Computed values

BiCu3SnS4 in P1 was studied in r2SCAN+rVV10, where its density equals 5.74 g/cm^3, its formation energy with respect to competing phases equals 27 meV/atom, its cohesive energy Ec equals 3.78 eV atom⁻¹ and its D(EF) equals 0.40 per eV per atom.

Within r²SCAN, Ni2FeSn (311) in Fm-3m is found to have a work function of 4.4 eV.

La5SnSi2O in I4/mcm was studied in r²SCAN, where its E_f equals -1.4 eV atom⁻¹.

Within an independent-particle absorption spectrum (r2SCAN+rVV10, shifted to HSE06's gap), MgV2Se3 in P63/mcm (gap: HSE06, wavelength: 589, thickness: 500) is found to have a calculated absorption onset offset E_onset − Eg of 0.08 eV, a n at 589 nm of 2.77 and a birefringence (λ = 589 nm) of 0.127.

YBiFeMoO7 (110) in Cc was studied in r2SCAN+rVV10, where its γ_surf equals 0.9 J/m^2.

Ga2MoO6 in P2/c was studied in r2SCAN+rVV10, where its mean atomic volume equals 11 Å3/atom.

AuNbSbTe4 in Pnma was studied in r2SCAN+rVV10, where its density equals 7.72 g/cm^3, its formation energy with respect to competing phases equals 32 meV/atom, its cohesive energy Ec equals 3.62 eV atom⁻¹ and its D(EF) equals 0.18 per eV per atom.

Pb3Sn2GeTe6 in P-3m1 was studied in r2SCAN+rVV10, where its magnetization M equals 0.0 μ_B/atom.

Zn2AuSbO6 in Ibca was studied in r2SCAN+rVV10, where its density equals 7.75 g/cm^3 and its cohesive energy Ec equals 3.96 eV atom⁻¹.

Within GGA-PBEsol, FeRhAl2 in P4/mmm is found to have a B0 of 203 GPa.

Within r2SCAN+rVV10, the (11-21) surface of Mg3Sb2S in P-6m2 is found to have a work function of 5.3 eV.

Within r²SCAN, L12 ZrIr3 is found to have a B0 of 290 GPa.

Ag3SbO3 in C2/m was studied in r2SCAN+rVV10, where its mean atomic volume equals 15 Å3/atom.

Within r²SCAN, MoPO4·H2O in C2/c is found to have a largest atom-resolved magnetic moment of 1.66 μ_B, a μ_0M_s of 0.00 T and a ferromagnetic stabilization energy relative to the lowest competing magnetic order of -5 meV per magnetic atom.

Within r2SCAN+U, Fr2BiCu3F11 in Pm (remark: the magnetic order is undecided) is found to have a largest atom-resolved magnetic moment of 0.81 μ_B, a μ_0M_s of 0.00 T and a ferromagnetic stabilization energy relative to the lowest competing magnetic order of -14 meV per magnetic atom.

Within r²SCAN, ZnIn2SiN4 in Pc is found to have a mean atomic volume of 13 Å3/atom.

Within r²SCAN, ScTa6Ge in Pmma is found to have a mean atomic volume of 18 Å3/atom.

Within r²SCAN, Ti11CrAl6N6 (2-1-13) in P31m is found to have a γ_surf of 2.0 J/m^2.

LiSr2BrO6 in Fm-3m was studied in r²SCAN, where its density equals 5.14 g/cm^3, its formation energy with respect to competing phases equals 16 meV/atom and its cohesive energy Ec equals 3.96 eV atom⁻¹.

YTiNb in I4/mmm was studied in r²SCAN, where its density equals 5.32 g/cm^3, its formation energy with respect to competing phases equals 242 meV/atom, its cohesive energy Ec equals 4.84 eV atom⁻¹ and its D(EF) equals 0.97 per eV per atom.

Within r²SCAN, FeNi4Ga6 in Immm is found to have a density of 8.41 g/cm^3, a formation energy with respect to competing phases of 95 meV/atom, a cohesive energy Ec of 3.96 eV atom⁻¹ and a D(EF) of 0.31 per eV per atom.

Within r2SCAN+rVV10, InSiS in R-3m is found to have a density of 3.98 g/cm^3, a formation energy with respect to competing phases of 35 meV/atom and a cohesive energy Ec of 3.95 eV atom⁻¹.

Al3O5H in C2/c was studied in HSE, where its calculated lowest direct bandgap equals 8.04 eV.

Within r²SCAN, Ba2AgC in Pbam is found to have an E_f of -0.1 eV atom⁻¹.